DFT results

an O vacancy with added H and F near the interface of monoclinic HfO2(001) on amorphous SiO2, 0.2 Å into the monoclinic HfO2 from interface 1 by HSE (remark: one site in one model; this method missed its lab check) -> ε(0/-2) − E$_{VBM}$ (monoclinic HfO$_{2}$) 5.33 eV
untwisted (0°) bilayer GaSe under in-plane interlayer translation from AbbA BccB to AbbA CaaC, strain: -2% biaxial, stacking order: bottom → top, anions: uppercase by rev-vdW-DF2 (remark: not checked against measurements; sensitive to the choice of valence shells) -> interlayer binding energy 15.76 meV/Å², energy barrier for interlayer sliding 12.82 meV per unit cell, activation energy per unit area for layer sliding 1.077 meV/Å², theoretical shear strength for interlayer slip 254 MPa
Ti substituting for Hf at the (110) twin boundary in monoclinic HfO$_{2}$, Hf-site substitutional, d = 3.6 Å from the boundary plane, q = 0, 1 solute per 1.15 nm² of boundary area by r²SCAN (remark: not checked against measurements) -> solute segregation energy, referenced to a substitutional site in bulk HfO$_{2}$ (negative values favour segregation) -0.05 eV
bare a-Al$_{2}$O$_{3}$, C atom (bonded to O and 2 C) of intact adsorbed acetylacetone (enol), surface coverage 0.90 nm⁻² by PBEsol ΔSCF on r2SCAN+rVV10 geometries (remark: not checked against measurements; one small patch, and a learned potential made the glass; at best metastable, as a reacted form is lower) -> C 1s BE relative to C coordinated to O and 2 C in acetylacetone vapor (1.31, 1.38 and 1.49 Å from the adjacent heavy atoms) -0.66 eV
(101)-oriented alpha-cristobalite SiO$_{2}$ with 4.9 Q3 Si-OH surface sites per nm², band of the bend of CH bonded to two C and Hf (mixed with the C-C stretch of CH bonded to two C and Hf; umbrella of CH3 bonded to N; the highest in wavenumber of 6 such; 3 modes per cell) at the reacting site before the step O-Hf(C5H5)(NMe2)(OH)* + H2O → O-Hf(C5H5)(OH)2* + HNMe2 (earlier: HfCp(NMe2)3 binds at O-H and loses NMe2 as HNMe2, then H2O replaces the grafted group's NMe2 with OH, releasing HNMe2), 1.6 nm² surface cell by rev-vdW-DF2 (remark: such values missed their lab check in r2SCAN+rVV10) -> intensity-weighted mean harmonic frequency 1423 cm-1
a-Si$_{3}$N$_{4}$ carrying 4.3 F and 4.3 NH per square nanometre, surface Si atom (bonded to 4 N, and to N of the adsorbate; 1.5 Å below the adsorbate-free surface's top heavy atom) beside intact adsorbed pyridine, surface coverage 0.86 nm⁻² by PBEsol ΔSCF on r2SCAN+rVV10 geometries (remark: its lab check passed, but had no case like this; one small patch, and a learned potential made the glass; the surface is metastable, as it has a lower form) -> binding energy E$_{b}$ of the silicon 2p3/2 level with respect to the vacuum level of the surface without adsorbates (calibrated to one measured line) 106.97 eV, Si 2p3/2 binding energy shift relative to the substrate peak 0.11 eV
diamond-cubic Ge (Fd$\bar{3}$m, No. 227), chromium at a substitutional site (CrGe), spin-3/2 defect with charge -1, symmetry close to C3v, in the experimental host lattice by r2SCAN on HSE06 geometries (remark: may be spin-contaminated; sensitive to the k-mesh) -> summed spin population Σρ(Cr) 3.50 electrons, summed spin population Σρ(Ge) -0.50 electrons
bare Ru(0001), band of the antisymmetric C-H stretch of CH2 bonded to C and Zn (mixed with the antisymmetric C-H stretch of CH3 bonded to C; one mode per cell) at the reacting site after the step ZnEt2 → ZnEt* + Et*, 1.0 nm² cell by rev-vdW-DF2 (remark: such values missed their lab check in r2SCAN+rVV10; the product may have lower forms) -> ω$_{harm}$ 2990 cm-1
Ag (Fm-3m), Pt on Ag's site next to a vacancy of Ag, in the lowest form on its migration path by GGA-PBEsol (remark: a rival form or path lies close; this method missed its lab check) -> P$_{min}$, lowest principal value of the elastic dipole tensor P$_{ij}$ (P > 0 for expansion) -5.8 eV, intermediate eigenvalue of the elastic dipole tensor (positive for lattice expansion) -5.6 eV, largest eigenvalue of the defect force-dipole tensor (positive when the defect expands the lattice) -5.6 eV
amorphous In-Ga-Zn-O (In:Ga:Zn = 1:2:1), O atom (bonded to 1 In and 2 Ga at 1.85 to 2.20 Å), pristine structure from quench run 8 by r2SCAN with semicore states (remark: such values missed their lab check; a learned potential made the glass) -> ¹⁷O quadrupole coupling constant (C_Q) 6.03 MHz
bare Pd(111), surface Pd atom (bonded to 9 Pd, and to C of the adsorbate; 0.1 Å above the adsorbate-free surface's top heavy atom; one of 4 alike) beside the adsorbed product of the step CoCp(CO)2 → Co(C5H5)(CO)* + CO*, coverage 0.95 per nm² by r2SCAN on r2SCAN+rVV10 geometries (remark: may be in another magnetic state; the product may have lower forms) -> ground-state Bader charge of Pd 0.06 e, Bader charge on core-ionised Pd, counting the hole's positive charge 0.24 e, range of initial-state Pd 3d5/2 core-level shifts among like atoms (max − min) 0.37 eV
Mo(110) (clean surface), C atom (in C14H20HfO; bonded to H and 2 C, and to 2 Mo of the surface; one of 3 alike) of reacted Hf(MeCp)2Me(OMe) (rearranged), surface coverage 0.65 nm⁻² by r2SCAN ΔSCF on r2SCAN+rVV10 geometries (remark: not checked against measurements; other products may be lower) -> core-level C 1s binding-energy shift (relative to C bonded to H, 2 C and Hf in gaseous Hf(MeCp)2Me(OMe), a weighted mean over 8 such atoms, after adding the adsorbate-free surface's work function) -1.08 eV, initial-state part of the C 1s shift (relative to C bonded to H, 2 C and Hf in gaseous Hf(MeCp)2Me(OMe), a weighted mean over 8 such atoms, after adding the adsorbate-free surface's work function) 1.45 eV, final-state (screening) part of the C 1s shift (relative to C bonded to H, 2 C and Hf in gaseous Hf(MeCp)2Me(OMe), a weighted mean over 8 such atoms, after adding the adsorbate-free surface's work function) -2.53 eV
Hf–O bond scission in Hf(OH)F$_{2}$-OHf(OH)$_{3}$, a molecular model of HfO$_{2}$, via acidic hydrolysis with H$_{3}$O⁺ in water, reactants plus 3 explicit H2O, etchant conc. 1 M, hydrolysis route by r2SCAN-D4/SMD//B3LYP-D4 (remark: this method missed its lab check; includes the metal's uptake of water; the metal may hold too few waters; forms with a further bridge, which can be much lower, were left out) -> relative Gibbs energy of the pre-reactive complex (25 °C, separated reactants as zero) -134.4 kJ mol⁻¹, ΔG(separated reactants → TS) at 25 °C for Hf–O rupture -70.0 kJ mol⁻¹, Gibbs free energy change from the separated reactants to the product complex at 25 °C -99.0 kJ mol⁻¹
zinc-blende GaP (F-43m), N on P's site next to interstitial H, charge 0, C3v symmetry, local vibrational mode: the 2nd highest of 4, a bend or wag of H across its bond to N, 2-fold degenerate by r²SCAN -> fractional contribution of the defect's hydrogen atom to the kinetic energy of the mode 0.95, fractional contribution of the defect's nitrogen atom to the kinetic energy of the mode 0.05
cyclo[C(CHC)CH(O)CHCCH]_ad → CHCCHCH(O)CCHC_ad on the (100) surface of Rh by rev-vdW-DF2 (remark: this method missed its lab check) -> forward activation barrier from the adsorbed reactant 0.77 eV
Cl-for-O substitution in amorphous In-Zn oxide with 1 In to every 2 Zn, O site, first shell in the undefected cell: 2 Zn at 1.96, 2.03 Å + 2 In at 2.06, 2.46 Å by HISS (remark: a learned potential made the glass; not checked against measurements; one site in one model; one of its charges may have a lower form; the ion has left its site, so it's more like an interstitial near a neutral vacancy; includes a lasting rearrangement of the glass) -> E$_{c}$ − ε(-1/+1) -0.19 eV
loss of adsorbed cyclo[CH$_{2}$CH$_{2}$CHCHCH$_{2}$CHCHCH] from adsorbed Ir(cyclo[CH$_{2}$CH$_{2}$CHCHCH$_{2}$CHCHCH])(EtCp), leaving adsorbed Ir(EtCp), on Ir(100) by rev-vdW-DF2 (remark: DFT didn't follow the whole path) -> r(Ir···C) of the scissile bond in the transition structure 2.18 angstrom, modulus of the imaginary harmonic frequency of the transition structure on a rigid slab 161 cm-1, q$_{Bader}$(ads) at the TS -0.08 e, ZPE correction to the forward barrier 0.00 eV
H interstitial near the HfO$_{2}$/GaAs(110) interface, 6.2 Å into the GaAs from interface 2, the lower (110) face of GaAs against HfO2, bonded to 1 As + 1 Ga at charge +1, bonded to 1 Ga at charge -1 by HSE (remark: one site in one model; its depth differs with its charge; this method missed its lab check; includes rebonding) -> mass-weighted displacement ΔQ between charge states +1 and -1 10.4 amu^½ Å
rhombohedral LaAlO3 (R-3c), Mg on Al's site next to a vacancy of O, in its lowest form at each charge by DD-r2SCAN (remark: not checked against measurements) -> ε(-1/0) − E$_{v}$ 4.69 eV
individual Zn adatom at the Ti(0001) B-step with triangular microfacets by transition-state theory on RPBE with PBEsol's prefactor (remark: the same calculation in r2SCAN+rVV10 missed its lab check on barriers) -> Γ$_{hop}$ per path on the terrace at 25 °C 5.7e+10 s⁻¹, Γ$_{hop}$ per path on the terrace at 100 °C 1.2e+11 s⁻¹
borophosphosilicate glass with three B and two P to 14 Si (modelled as Si28B6P4O75), reaction Si-O + HCl → Si-Cl + H-O of one molecule with one Si-O bond, at one 1.61 Å bond picked as typical, with the attacked Si bonded to 4 O, and the leaving O to 2 Si at an angle of 150° to the bond, before the molecule comes by r2SCAN+rVV10 (remark: the glass is a bond-switching model) -> Bader charge on the attacked Si atom 3.27 e, QTAIM charge of the leaving O atom -1.63 e
AlSb (F$\bar{4}$3m, No. 216), oxygen atom occupying an antimony lattice site (OSb), charge state +1, O relaxed off-center by r²SCAN -> minimum principal value of the onsite force-constant tensor Φ$_{ii}$ of the oxygen atom 2.8 eV/Å², on-site force constant of O along the intermediate principal axis 6.4 eV/Å², largest eigenvalue of the on-site force-constant matrix of O 32.9 eV/Å²
vapor-phase ligand metathesis of IrCl(CO)$_{3}$ with SiH(CH$_{3}$)$_{3}$ giving IrH(CO)$_{3}$ and SiCl(CH$_{3}$)$_{3}$ by ωB97M-V//ωB97X-D3(BJ) (remark: not checked against measurements) -> 298 K enthalpy of the transition structure for elementary step 2 of 2 on the singlet PES relative to infinitely separated reactants 25.5 kJ mol⁻¹
ZnTe (F-43m) with P on 3.12% of the Te sites (5.6×10²⁰ cm⁻³), periodic array of neutral dopants, at the undoped r2SCAN+rVV10 lattice, no spin-orbit coupling by r²SCAN (remark: not checked against measurements) -> host-core-aligned shift of the valence band maximum (VBM) with doping 0.043 eV, spectral weight retained by the valence band edge 98 %, atom-projected weight of P at the valence band edge E$_{V}$ 2.8 %, E$_{C}$(doped) − E$_{C}$(undoped) with the host cores aligned 0.009 eV, unfolded spectral weight of the conduction band minimum 99 %, P contribution to the conduction band minimum 2.0 %